Calculated properties

compound, space group, functional, result
Pd3 Pt1 Se4, P4_2/m, r²SCAN, average volume per atom 20.1 Å³/atom
Cs1 Ni1 O8 Tc2, P-1, HSE06, magnitude of the largest Ni magnetic moment within atomic spheres 1.66 μB; magnitude of the largest Tc magnetic moment within atomic spheres 0.20 μB
Au4 Ca1 Sr1, P6/mmm, r²SCAN, density of states at the Fermi energy including spin-orbit interaction 0.31 per eV per atom
β-Ti3Au, Pm-3n, r²SCAN, real permittivity ε′ at 633 nm -16; imaginary part of the dielectric function at 633 nm 22